Simulation summary

Crystal, System, Method, Density of states within about 0.4 eV of the Fermi level [states/eV per atom]
D019 WIr3, "cobalt replacing iridium, site fraction 1/18", DFT (r2SCAN), 0.572